Simulation summary

zinc-blende AlAs (F-43m), W on Al's site | DFT (r2SCAN) | Bader charge on W for defect charge state q = +1: 1.02 e
3C-SiC (F-43m), interstitial W | DFT (r2SCAN) (remark: this charge state isn't settled) | Bader charge on W for defect charge state q = +2: 0.66 e
tetragonal TiPbO3, substitutional W on the Pb site | DFT (r2SCAN) | Bader charge on W for defect charge state q = +4: 3.16 e | Bader charge on W for defect charge state q = +3: 2.86 e | Bader charge on W for defect charge state q = +2: 2.41 e
ordered In0.125Al0.875N (Cm), substitutional W on the Al site, an ordered alloy, on the 4b site with 4 N neighbours at a mean 1.90 Å | DFT (r2SCAN) | Bader charge on W for defect charge state q = +3: 2.55 e | Bader charge on W for defect charge state q = +2: 2.27 e | Bader charge on W for defect charge state q = +1: 1.93 e
TiZrPb2O6 (R3m), substitutional W on the Ti site | DFT (r2SCAN) | Bader charge on W for defect charge state q = +2: 3.18 e | Bader charge on W for defect charge state q = +1: 2.89 e | Bader charge on W for defect charge state q = 0: 2.65 e
C-type Dy2O3, substitutional W on the Dy site, on the 8a site with 6 O neighbours at a mean 2.28 Å | DFT (r2SCAN) | Bader charge on W for defect charge state q = +3: 3.17 e | Bader charge on W for defect charge state q = +2: 2.80 e | Bader charge on W for defect charge state q = +1: 2.39 e | Bader charge on W for defect charge state q = 0: 1.94 e | Bader charge on W for defect charge state q = -1: 1.55 e
h-BN (P6_3/mmc), substitutional W on the B site | r2SCAN+rVV10 | Bader charge on W for defect charge state q = +2: 2.27 e | Bader charge on W for defect charge state q = +1: 2.00 e | Bader charge on W for defect charge state q = 0: 1.79 e | Bader charge on W for defect charge state q = -1: 1.62 e | Bader charge on W for defect charge state q = -2: 1.40 e
CuAu-ordered Ga0.5Al0.5As (P-4m2), W at an interstitial site, an ordered alloy | DFT (r2SCAN) | Bader charge on W for defect charge state q = +3: 0.66 e | Bader charge on W for defect charge state q = +2: 0.42 e | Bader charge on W for defect charge state q = +1: 0.25 e | Bader charge on W for defect charge state q = 0: 0.01 e
ordered Ga0.125Al0.875N (Cm), W at an interstitial site, an ordered alloy | DFT (r2SCAN) (remark: this charge state isn't settled) | Bader charge on W for defect charge state q = +3: 1.38 e | Bader charge on W for defect charge state q = +2: 0.81 e
CaF2 (Fm-3m), substitutional W on the Ca site | DFT (r2SCAN) | Bader charge on W for defect charge state q = +4: 3.56 e | Bader charge on W for defect charge state q = +3: 3.16 e | Bader charge on W for defect charge state q = +2: 2.71 e | Bader charge on W for defect charge state q = +1: 2.18 e | Bader charge on W for defect charge state q = 0: 1.54 e
HfZrO4 (Cmmm), W on Zr's site | DFT (r2SCAN) (remark: this charge state isn't settled) | Bader charge on W for defect charge state q = -2: 1.88 e
ordered Sc0.125Al0.875N (Cm), substitutional W on the Sc site, an ordered alloy | DFT (r2SCAN) | Bader charge on W for defect charge state q = +3: 2.56 e | Bader charge on W for defect charge state q = +2: 2.26 e | Bader charge on W for defect charge state q = +1: 1.94 e | Bader charge on W for defect charge state q = 0: 1.49 e
ordered In0.75Al0.25As (P-43m), substitutional W on the In site, an ordered alloy | r2SCAN+rVV10 | Bader charge on W for defect charge state q = +2: 1.06 e | Bader charge on W for defect charge state q = +1: 1.00 e
monoclinic As2Se3 (P2_1/c), W at an interstitial site | r2SCAN+rVV10 | Bader charge on W for defect charge state q = +3: 1.28 e | Bader charge on W for defect charge state q = +2: 1.25 e | Bader charge on W for defect charge state q = +1: 1.22 e | Bader charge on W for defect charge state q = 0: 1.17 e | Bader charge on W for defect charge state q = -2: 1.21 e
ferroelectric NbLiO3 (R3c), substitutional W on the Nb site | DFT (r2SCAN) | Bader charge on W for defect charge state q = +1: 3.16 e | Bader charge on W for defect charge state q = 0: 3.03 e
GaAs, substitutional W on the Ga site | DFT (r2SCAN) | Bader charge on W for defect charge state q = +1: 0.99 e | Bader charge on W for defect charge state q = -1: 0.75 e